Task: estimate the DFT (r2SCAN) result for TiPt₃Al₂ (space group P3̄m1).
Answer: average Bader volume of Ti 9.3 Å^3, average Bader volume of Pt 23.4 Å^3 and average Bader volume of Al 5.3 Å^3

Task: estimate the DFT (r2SCAN) result for Cs₂TlSc₃F₁₂ (space group R3̄m).
Answer: average Bader volume of Cs 40.1 Å^3, average Bader volume of Tl 28.5 Å^3, average Bader volume of Sc 8.1 Å^3 and average Bader volume of F 16.9 Å^3

Task: estimate the DFT (r2SCAN) result for PdAuSb₄ (space group P2₁/c).
Answer: average Bader volume of Pd 20.0 Å^3, average Bader volume of Au 23.8 Å^3 and average Bader volume of Sb 25.4 Å^3

Q: What does DFT (r2SCAN) give for ScRhSi₂ (space group Pnma)?
A: The average Bader volume of Sc is 10.4 Å^3, the average Bader volume of Rh is 19.1 Å^3 and the average Bader volume of Si is 15.5 Å^3.